First-principles data

Q: What does ωB97M-V//r2SCAN+rVV10 give for NF3 adsorbed on bare monoclinic HfO2(001) (coverage 0.95 per nm², reacted: split into N (on O) and 3 × F (on Hf), 3 F-N bonds opened) (remark: not checked against measurements; the surface is metastable, as it has a lower form; other products may be lower)?
A: The reactive adsorption energy from the gas (negative if exothermic) is -8.67 eV.